1. hexagonal La2O3 (P-3m1), Bi on La's site, charge +1, spin 1/2, about C3v symmetry, nucleus: O with 1 Bi at 2.14 Å and 3 La at 2.42 to 2.43 Å, 2.75 Å from the atom with the most spin: PBEsol on HSE06 geometries (remark: this charge is never the stable one) isotropic part of the ¹⁷O hyperfine tensor 1.81 MHz, axial component of the ¹⁷O hyperfine tensor, (A∥ − A$_{iso}$)/2 -1.97 MHz, ¹⁷O NQCC -3.60 MHz, site spin magnetisation (Voronoi-cell integration) 0.010 electrons
2. wurtzite GaN (P63mc), B on Ga's site next to Cd on Ga's site, charge 0, spin 1/2, about C1 symmetry, nucleus: Ga with 4 N at 1.94 to 2.00 Å, 3.28 Å from the atom with the most spin: DFT-HSE06 (remark: the isotropic part lacks core polarization) ⁶⁹Ga isotropic hyperfine coupling -13.0 MHz, ⁶⁹Ga anisotropic hyperfine parameter b (A∥ = a + 2b) 0.52 MHz
3. β-Si$_3$N$_4$(0001) with a NH$_2$ coverage of 6.0 nm⁻² and a NH coverage of 6.0 nm⁻², etch step F2(g) → 2 F (near the surface, with no covalent bond to it), with none of the surface's bonds parted, where those two aren't free atoms, but lie 2.0 Å apart as the molecule's anion (the first reaction of F2 near the Si-N back bond of (*N)2SiF2; once the site has reacted with 1 HF; the site also has a dative bond to *NH2), 1.50 nm² supercell: rev-vdW-DF2//r²SCAN+rVV10 (remark: not checked against measurements; its electronic state is in doubt; the gas has taken charge in one state, which semilocal DFT tends to put too low) product energy with respect to the separated reactants -1.60 eV
4. hydroxyl-terminated α-Al$_2$O$_3$(0001) at a bridging OH coverage of 15.3 nm⁻², W atom (in C5O5W; bonded to 5 C, and to O of the surface) of the adsorbed product of the step W(CO)6 → W(CO)5* + CO, θ = 0.73 nm⁻²: r²SCAN on r²SCAN+rVV10 geometries (remark: the product may have lower forms) ground-state QTAIM charge of W 1.60 e, Bader charge on core-ionised W, counting the hole's positive charge 1.36 e, increase in the adsorbate's Bader electron population with the core hole (an overestimate of the charge transfer) 0.16
5. bare Pt(111), surface Pt atom (bonded to H and 9 Pt, and to Si of the adsorbate; 0.1 Å above the adsorbate-free surface's top heavy atom; one of 3 alike) beside reacted Si2H6 (split into 2 × SiH (on Pt) and 4 × H (on Pt)), coverage 0.94 per nm²: RPBE ΔSCF on r²SCAN+rVV10 geometries (remark: its lab check passed, but had no case like this; other products may be lower) binding energy of the Pt 4f7/2 photoemission line (zero at the Fermi level, calibrated using one measured line) 71.62 eV, Pt 4f7/2 binding energy shift relative to the substrate peak 0.56 eV
6. elementary step SiHCl$_3$* → SiCl$_3$* + H* on Mo$_3$Si(110) (Si termination) with CO pre-adsorbed at 3.0 per nm², supercell area of 1.35 nm²: rev-vdW-DF2 (remark: this method missed its lab check on clean surfaces' barriers; the clean surface's value is doubtful) transition-state destabilization relative to the clean surface, both energies referenced to the gas (positive = less stable) 0.02 eV
7. gaseous BH2Br, name: bromoborane: binary-encounter-Bethe (BEB) theory on G0W0 levels//ωB97X-D3(BJ) (remark: not checked against measurements) electron-impact ionization rate constant (Maxwellian EEDF, T$_e$ = 2 eV) 1.5e-16 m³/s, electron-impact ionization rate constant (Maxwellian EEDF, T$_e$ = 3 eV) 1.4e-15 m³/s, electron-impact ionization rate constant (Maxwellian EEDF, T$_e$ = 5 eV) 1e-14 m³/s, electron-impact ionization rate constant (Maxwellian EEDF, T$_e$ = 10 eV) 5.2e-14 m³/s
8. substitutional In on the Ta site in amorphous Ru$_{37}$Ta$_{37}$N$_{26}$, site-averaged: PBEsol on r²SCAN geometries (remark: not checked against measurements; a learned potential made the glass; only 2 sites gave a value; sites were chosen for an easy hop of the host's atom) ΔE‡ for the hop into a neighboring Ta vacancy 0.39 eV
9. aqueous oxidation of the Si-H bond of SiH(CH3)2-H (a cluster model of hydrogen-rich SiC or SiCO) by H2O2, microsolvated by 3 additional waters, 1 mol/L etchant, concerted oxidation: ωB97M-V/C-PCM//B3LYP-D4 (remark: this method missed its lab check) G(reactant complex) − G(separated reactants) at 25 °C 36.9 kJ/mol, Gibbs free energy of the transition state (Si–O and H–O formation, Si–H and O–O cleavage) relative to the separated reactants at 25 °C 151.3 kJ/mol, free energy of the product complex with respect to the isolated reactants at 25 °C -412.5 kJ/mol
10. iridium (#225), F-O pair (both atoms off-center substitutionals on Ir sites), 108-atom supercell, d(F–O) = 2.56 Å, site separation 2.72 Å, no common host neighbours, F coordinated by 2 Ir, O by 3 Ir: DFT-r2SCAN (remark: this method missed its lab check on indium's pairs in Cu and Ag; may include binding to the vacancies beside the guests; the interaction reaches far, so further shells and periodic images may matter) binding energy E$_b$ (positive values indicate an attractive interaction) 1.393 eV
11. a-In–Ga–Zn–O with cation ratio In:Ga:Zn = 1:4:1, Ga atom (bonded to 5 O; 3.58 Å from the defect) at interstitial H (charge +1; as a hydroxyl; nearest metals Zn at 2.4 Å, Ga at 2.6 Å, In at 2.7 Å, Ga at 2.9 Å and Ga at 3.3 Å): DFT-r2SCAN (remark: such values missed their lab check; a learned potential made the glass; the sign means little, as η is near 1) ⁷¹Ga C_Q -18.6 MHz, quadrupolar asymmetry parameter η$_Q$ 0.97
12. Si(100)-(2×1) surface with every surface dimer terminated by one F per atom, etch step (*Ge)2(*SiF)SiF + F(g) → (*Ge)(*SiF)SiF2 + *Ge• (F• breaking the Si-Ge back bond, from the Si side; Ge in place of two of the site's Si neighbours), 1.18 nm² supercell: rev-vdW-DF2//r²SCAN+rVV10 (remark: not checked against measurements; its electronic state is in doubt) product energy with respect to the separated reactants -4.07 eV
13. oxygen ingress at the (110) face of tungsten, weakest-bound O_ads of 6 per cell (10.5 atoms nm⁻²), starting in the first 2.15 Å below the surface and ending 2.15–4.3 Å below it, both at minimum-energy sites, coadsorbates staying on the surface: r²SCAN+rVV10 on rescaled rev-vdW-DF2 geometries (remark: not checked against measurements; not the effective barrier, as the route passes a lower minimum that would trap the atom) transition-state energy relative to the initial state, excluding zero-point energy 1.63 eV
14. hydrogen at the coincidence-lattice interface of copper (111) with the nitrogen-terminated (0001) face of WC-type TaN, ground-state solute site, one solute per 0.66 nm² of interface, lattice-matched at 4:3 surface cells with a 30° twist, TaN strained by -0.6% and -0.6%: DFT-r2SCAN (remark: an idealized interface, with no sites tried inside the TaN) closest H-N separation at the solute atom 1.02 Å, Bader charge of the H solute 0.36 e, Voronoi volume of the H solute 9.9 Å³
15. 2H-molybdenum diselenide (#194), Sc incorporated on the Mo sublattice: r²SCAN+rVV10 with HSE06 band edges (remark: less sure for a partly filled d or f shell; a charge may not be stable; this method missed its lab check) ε(-2/-3) − E$_v$ 1.31 eV, E$_c$ − ε(-2/-3) 0.09 eV
16. cubic diamond (carbon), Sn on a lattice site paired with a monovacancy, overall spin moment 1 μB when the defect charge is +1, 2 μB when it is 0: HISS (remark: such values missed their lab check) vertical luminescence energy for conduction-band electron capture, initial defect charge +1 5.28 eV, E$_{abs}$ for electron photoemission to the conduction band from q = 0 (vertical) 5.38 eV, vertical emission energy for radiative hole capture at charge state 0 0.63 eV, vertical absorption energy for exciting a valence band electron to the defect at charge +1 0.74 eV
17. a-In–Ga–Zn–O with cation ratio In:Ga:Zn = 10:1:1, O atom (of a hydroxyl; neighbours Zn at 2.09 Å (which has 5 O), In at 2.20 Å (6 O), In at 2.29 Å (5 O); H at 0.969 Å; 0.97 Å from the defect) at interstitial H (charge -1; as a hydroxyl; nearest metals Zn at 2.5 Å, In at 2.6 Å, In at 2.8 Å, In at 2.9 Å and In at 3.3 Å): r²SCAN ΔSCF (remark: a learned potential made the glass; it may ionize in a larger cell; metals trap two of the electrons, and in HSE06 such forms are almost never as stable as charge +1; without the cell's charged background, about 0.2 eV higher per unit of positive charge) O 1s XPS binding energy shift vs. the mean over O atoms in the defect-free film 1.46 eV
18. Cl-terminated Si$_{0.5}$Ge$_{0.5}$(100)-(2×1) (one Cl per dimer atom), one impact of a neutral 35 eV Ar atom, θ = 0°, impact point 0.1 Å from the topmost atom, Cl, trajectory 0.10 Å from Cl sitting 2.0 Å above the top and 0.75 Å from top-level Ge, T = 0 K, depth measured downward from the host's top atom, negative above it: r²SCAN molecular dynamics (remark: one trajectory, not a mean) distance from the projectile to the nearest atom at 53.5 fs 3.38 Å, distance from the projectile to the nearest atom at 75.4 fs 3.74 Å, distance from the projectile to the nearest atom at 99.5 fs 3.84 Å, distance from the projectile to the nearest atom at 123.8 fs 4.07 Å
19. bare Ni(111), ordered monolayer of the thiol C12H26S (R-SH → RS* + ½ H2, R = dodecyl): r²SCAN+rVV10 on rev-vdW-DF2 geometries (remark: not checked against measurements; a small difference, which magnifies errors) ΔE$_{rxn}$ per additional molecule for a coverage change from 3.85 to 4.81 nm⁻² (exothermic if negative) -2.6 eV
20. unsupported ultrathin film of rutile-phase GeO$_2$ (P42/mnm) consisting of 6 cation planes parallel to (101), 2×1 supercell, 2 NH$_3$ adsorbed on each surface per 46 Å² cell: r²SCAN+rVV10 (remark: not checked against measurements; sensitive to the arrangement of H; the k-mesh can miss a band edge) mean IE of the two faces 5.83 eV, χ (mean of both faces) 3.34 eV, theoretical bandgap energy (counting any surface states) 2.50 eV
21. zinc-blende GaP (F-43m), Os on Ga's site, net spin 1 μB at charge 0 and 2 μB at charge -1: DD-r²SCAN (remark: the spin is unsure) configuration coordinate displacement ΔQ for the 0/-1 transition 2.05 amu^½ Å, maximum ionic displacement between the 0 and -1 charge states 0.09 Å
22. clean Mo(110) surface, band of the antisymmetric deformation of CH3 bonded to Al (mixed with the antisymmetric deformation of CH3 bonded to Al and Mo; 2 modes per cell) at the reacting site after the step AlMe3 → AlMe2* + Me*, 1.1 nm² surface cell: r²SCAN+rVV10 (remark: not checked against measurements; the product may have lower forms) I$_{IR}$ per cell (E ⊥ surface) 2.0 km/mol
23. polar orthorhombic (Pca21) HfO2 with Gd on 12.5% of the cation sites and compensating vacancies on 3.12% of the O sites, (111) film at +2% biaxial strain, one quasi-random Hf28Gd4O62 cell, uniform polarization reversal through the tetragonal structure: HSE06 on r²SCAN+rVV10 geometries (remark: not checked against measurements; the tetragonal structure is distorted; the reversed state isn't stable) kinetic barrier to reach the tetragonal polymorph 16.6 meV per formula unit
24. amorphous In-Ga-Zn oxide (In:Ga:Zn = 1:3:6), O atom (bonded to 4 Zn; 2.49 Å from the defect) at an O vacancy with one H 2.5 Å away (charge -1; as H on metal; the missing O was bonded to 1 Ga and 2 Zn; the metals nearest to the vacant site are Zn at 1.3 Å, Ga at 1.7 Å, Ga at 2.8 Å, Zn at 2.9 Å and Zn at 3.4 Å): DFT-r2SCAN (remark: such values missed their lab check; a learned potential made the glass; metals trap two of the electrons, and in HSE06 such forms are almost never as stable as charge +1) ¹⁷O quadrupole coupling constant (C_Q) 2.21 MHz, quadrupolar asymmetry parameter η$_Q$ 0.64
25. wurtzite aluminum nitride (#186), Ti incorporated on the Al sublattice, charge -1, spin 1, about C3v symmetry, nucleus: N with 3 Al at 1.84 Å and 1 Ti at 2.22 Å, 2.22 Å from the atom with the most spin: r²SCAN on HSE06 geometries ¹⁴N NQCC -0.13 MHz, site spin magnetisation (Voronoi-cell integration) 0.047 electrons
26. 2H-WS$_2$ (P63/mmc) substitutionally doped with nitrogen to 3.7×10²⁰ cm⁻³ (1% of the sulfur sites), layered bulk, periodic dopants (q = 0), undoped r2SCAN+rVV10 cell, w/o SOC: TASK on r²SCAN+rVV10 geometries (remark: the same calculation in HSE06 missed its lab check) theoretical doping-induced change in the separation of the host-like conduction and valence band edges -0.082 eV
27. RuTi (#221), Zr incorporated on the Ti sublattice: RPBE on r²SCAN geometries (remark: not checked against measurements) dissolution energy of Zr with elemental bulk Zr and Ti as reference states 0.51 eV
28. 4H-silicon carbide, Ta at an interstitial site, 4H polytype, charge +2, spin 1/2, about Cs symmetry, nucleus: Ta with 6 C at 2.03 to 2.50 Å and 5 Si at 2.26 to 2.51 Å, part of the defect and with the most spin: DFT-HSE06 (remark: transition-metal guests' couplings missed their lab check; much of the isotropic part may be the PAW potential's error; the PAW potential made test molecules' isotropic parts too large; the orbital term is left out, and may be large; the isotropic part lacks core polarization; in a test radical the isotropic part was over 25% off the all-electron value) ¹⁸¹Ta principal hyperfine constant of smallest magnitude -139 MHz, tantalum-181 hyperfine A-tensor principal value of intermediate magnitude -143 MHz, principal ¹⁸¹Ta hyperfine coupling constant (largest in magnitude) -243 MHz
29. amorphous InGaZnO$_4$ bearing OH, reconstructed and then loaded with 5.2 HF per square nanometre, recoil ejection of ZnF from the surface, kick along the outward surface normal applied to ZnF as a unit, bridging ligands included, 3 Zn-O, 1 Zn-F and 1 F-Zn surface bonds, Zn 3.80 Å beneath the topmost atom, 1.16 nm² supercell, T = 0 K: r²SCAN molecular dynamics (remark: not checked against measurements; a learned potential made the glass) estimated outward kinetic energy of the ejected ZnF$_2$(OH$_2$) after a recoil of 11.58 eV 0.42 eV, estimated outward kinetic energy of the ejected ZnF$_2$(OH$_2$) after a recoil of 12.22 eV 0.77 eV
30. hydroxyl-covered monoclinic ZrO$_2$($\bar{1}$11) with a bridging OH density of 4.5 × 10¹⁴ cm⁻², surface Zr atom (bonded to 6 O; 1.3 Å below the adsorbate-free surface's top heavy atom) beside intact adsorbed AlMe2Cl, θ = 0.75 nm⁻²: r²SCAN ΔSCF on r²SCAN+rVV10 geometries (remark: its lab check passed, but had no case like this; partly dissociated, with a bond stretched by over 18%; its calibration, in a metal, may not carry over; a bond of the surface opens; less sure for a transition metal in a compound) BE(Zr 3d5/2) relative to E$_{vac}$ of the surface prior to adsorption (single-line experimental calibration) 186.54 eV
31. reaction Rh(C2H4)2(Cp)* → Rh(cyclo[CCHCHCHCH])(C2H4)2* + H* on Rh(211) precovered with 7.3 CO per nm², supercell area of 1.78 nm²: harmonic transition-state theory on rev-vdW-DF2 (remark: this method missed its lab check on clean surfaces' barriers; may be too fast, as any rise to the separated fragments isn't counted) log10 of the reactive uptake coefficient at 300 °C, excluding site blocking by the layer 0.0
32. reaction Rh(CH2CHCH2)(CO)2* → Rh(CH2CHCH)(CO)2* + H* on Si-terminated MnP-type RhSi(011) (axes b < a < c) precovered with 3.8 CH2CHCH2 per nm², supercell area of 1.58 nm²: RPBE//rev-vdW-DF2 (remark: the layer has a lower arrangement that the search missed; the barrier may be far too high, as the path may not begin at the reactant's lowest pose; the barrier may be too low, as DFT didn't follow the whole path; any barrier to entering the layer is left out) apparent activation energy relative to the gas-phase reactant 2.09 eV